Simulation summary

Crystal & Symmetry & Case & Functional & Remark & Result & experiment \\
\hline
tetragonal NiSn$_2$ & I4/mcm, tetragonal & - & PET-OMat-S (machine-learned potential) & - & lowest Γ-point phonon frequency excluding acoustic modes (imaginary reported as negative) 75.66 cm⁻¹ & - \\
tetragonal CaMg$_2$Zn$_3$ & P4/mmm, tetragonal & - & r²SCAN & - & lowest Γ-point phonon frequency excluding acoustic modes (imaginary reported as negative) 88.78 cm⁻¹ & - \\
orthorhombic Ir$_2$Pt & Immm, orthorhombic & - & SevenNet-l3i5 (machine-learned potential) & - & lowest Γ-point phonon frequency excluding acoustic modes (imaginary reported as negative) 94.08 cm⁻¹ & - \\
monoclinic Zn$_2$As$_2$O$_7$ & C2/m, monoclinic & same cell size and shape as Mn$_2$As$_2$O$_7$ & PET-OMat-S (machine-learned potential) & - & lowest Γ-point phonon frequency excluding acoustic modes (imaginary reported as negative) -87.97 cm⁻¹ & - \\
WTa3 & Cmmm & - & GGA-PBEsol & - & lowest Γ-point phonon frequency excluding acoustic modes (imaginary reported as negative) 74.44 cm⁻¹; electron-phonon coupling constant λ 0.670; electron mean free path at 300 K 5.284 nm & - \\
triclinic TlIn$_3$H$_4$O$_4$ & P1, triclinic & - & HSE06+D3(BJ) & - & lowest Γ-point phonon frequency excluding acoustic modes (imaginary reported as negative) 38.04 cm⁻¹ & - \\
infinite-layer CaCuO$_2$ & - & under biaxial strain of +3% in the (100) plane & r²SCAN & doubtful & lowest Γ-point phonon frequency excluding acoustic modes (imaginary reported as negative) 67.76 cm⁻¹ & - \\
trigonal AgCuBr$_6$ & P312, trigonal & - & SevenNet-l3i5 (machine-learned potential) & doubtful: it relaxed to a cell whose proportions differ from the given one's by over 8% & lowest Γ-point phonon frequency excluding acoustic modes (imaginary reported as negative) 19.08 cm⁻¹ & - \\
tetragonal Ru$_5$GeSi$_4$ & P4/mmm, tetragonal & - & SevenNet-l3i5 (machine-learned potential) & - & lowest Γ-point phonon frequency excluding acoustic modes (imaginary reported as negative) 44.37 cm⁻¹ & - \\
orthorhombic Co$_2$TaAl$_3$ & Cmmm, orthorhombic & - & PET-OMat-S (machine-learned potential) & - & lowest Γ-point phonon frequency excluding acoustic modes (imaginary reported as negative) 54.29 cm⁻¹ & - \\
orthorhombic TiVGe & Ima2, orthorhombic & - & MACE-MPA-0 (machine-learned potential) & - & lowest Γ-point phonon frequency excluding acoustic modes (imaginary reported as negative) 96.64 cm⁻¹ & - \\
rhombohedral PdPt$_2$Sb$_2$ & R$\bar{3}$m, rhombohedral & -1% [1$\bar{1}$00] uniaxial strain & r²SCAN & - & lowest Γ-point phonon frequency excluding acoustic modes (imaginary reported as negative) 67.39 cm⁻¹ & - \\
tetragonal ZrPt$_2$Ni & P4/mmm, tetragonal & - & SevenNet-l3i5 (machine-learned potential) & - & lowest Γ-point phonon frequency excluding acoustic modes (imaginary reported as negative) 86.84 cm⁻¹ & - \\
InGaB2Sb4 & Amm2 & - & HSE & - & lowest Γ-point phonon frequency excluding acoustic modes (imaginary reported as negative) 31.63 cm⁻¹ & - \\
zincblende MgSe & - & under biaxial strain of +1.2% in the (111) plane & r²SCAN & - & lowest Γ-point phonon frequency excluding acoustic modes (imaginary reported as negative) 265.6 cm⁻¹; direction-averaged optical dielectric constant 4.240; directionally averaged long-wavelength refractive index 2.059; birefringence n$_∥$ − n$_⊥$ relative to the optic axis -0.005 & unstrained MgSe (rock salt, Fm-3m): refractive index 2.44 (at 589 nm); unstrained MgSe (rock-salt, Fm-3m): electronic permittivity 5.95 \\
monoclinic IBr & P2$_1$/c, monoclinic & - & HSE06+D3(BJ) & doubtful: it relaxed to a cell whose proportions differ from the given one's by over 8% & lowest Γ-point phonon frequency excluding acoustic modes (imaginary reported as negative) 18.68 cm⁻¹ & - \\
cadmoselite (CdSe) & - & - & HSE & - & lowest Γ-point phonon frequency excluding acoustic modes (imaginary reported as negative) 36.79 cm⁻¹ & - \\
rhombohedral InGeTe$_2$ & R$\bar{3}$m, rhombohedral & - & vdW-DF2 & - & lowest Γ-point phonon frequency excluding acoustic modes (imaginary reported as negative) -40.29 cm⁻¹ & - \\
cubic TaIrCu$_4$ & F$\bar{4}$3m, cubic & - & HSE & - & lowest Γ-point phonon frequency excluding acoustic modes (imaginary reported as negative) 89.52 cm⁻¹ & - \\
trigonal B$_3$P$_2$Sb & P3m1, trigonal & under biaxial strain of -1% in the (0001) plane & GGA-PBEsol & - & lowest Γ-point phonon frequency excluding acoustic modes (imaginary reported as negative) 121.8 cm⁻¹; average lattice thermal conductivity at 300 K 161.5 W m-1 K-1; lattice thermal conductivity perpendicular to the c axis at 300 K 200.2 W m-1 K-1; c-axis lattice thermal conductivity at 300 K 83.95 W m-1 K-1; κ$_l$,avg (300 K, no isotope scattering) 186.3 W m-1 K-1 & - \\
scheelite-type BaWO$_4$ & - & (001) biaxial strain, ε$_∥$ = +3%, ε$_⊥$ = 0 & r²SCAN & - & lowest Γ-point phonon frequency excluding acoustic modes (imaginary reported as negative) 65.29 cm⁻¹; direction-averaged optical dielectric constant 3.145; directionally averaged long-wavelength refractive index 1.773; birefringence n$_∥$ − n$_⊥$ relative to the optic axis -0.001 & unstrained BaWO4 (tetragonal, I41/a): refractive index 1.84 (at 1064 nm) \\
tetragonal Pd$_8$Ga & I4/mmm, tetragonal & - & GGA-PBEsol & - & lowest Γ-point phonon frequency excluding acoustic modes (imaginary reported as negative) 111.1 cm⁻¹ & - \\
orthorhombic TiIr & Cmmm, orthorhombic & under biaxial strain of +0.75% in the (001) plane & r²SCAN & - & lowest Γ-point phonon frequency excluding acoustic modes (imaginary reported as negative) 99.13 cm⁻¹ & - \\
monoclinic Ag$_3$P$_{11}$ & Cm, monoclinic & - & GGA-PBEsol & - & lowest Γ-point phonon frequency excluding acoustic modes (imaginary reported as negative) 55.57 cm⁻¹ & - \\
tetragonal V$_4$GaGe & P4/mmm, tetragonal & - & HSE & - & lowest Γ-point phonon frequency excluding acoustic modes (imaginary reported as negative) 136.5 cm⁻¹ & - \\
tetragonal Cd$_4$MgS$_4$Te & I$\bar{4}$m2, tetragonal & - & GGA-PBEsol & - & lowest Γ-point phonon frequency excluding acoustic modes (imaginary reported as negative) 29.86 cm⁻¹ & - \\
tetragonal Ti$_3$TaIn$_2$ & P4/mmm, tetragonal & external pressure of 7.5 GPa & r²SCAN & - & lowest Γ-point phonon frequency excluding acoustic modes (imaginary reported as negative) 104.5 cm⁻¹ & - \\
SrAg2Te2 & P-3m1 & - & PET-OMAD-S (machine-learned potential) & - & lowest Γ-point phonon frequency excluding acoustic modes (imaginary reported as negative) 36.26 cm⁻¹ & - \\
BiSeCl & P63mc & on the lattice of BiSeBr & PET-OMAD-S+D3(BJ) (machine-learned potential) & - & lowest Γ-point phonon frequency excluding acoustic modes (imaginary reported as negative) 18.44 cm⁻¹ & - \\
cubic SbRh$_3$ & Pm$\bar{3}$m, cubic & - & HSE & - & lowest Γ-point phonon frequency excluding acoustic modes (imaginary reported as negative) 124.3 cm⁻¹ & - \\
rhombohedral ZnAl$_4$P$_4$S & R3m, rhombohedral & same cell size and shape as ZnGa$_4$P$_4$S & MACE-MPA-0 (machine-learned potential) & - & lowest Γ-point phonon frequency excluding acoustic modes (imaginary reported as negative) 59.10 cm⁻¹ & - \\
NiAs-type PtSn & - & under biaxial strain of -1.5% in the (0001) plane & HSE & - & lowest Γ-point phonon frequency excluding acoustic modes (imaginary reported as negative) 85.72 cm⁻¹ & - \\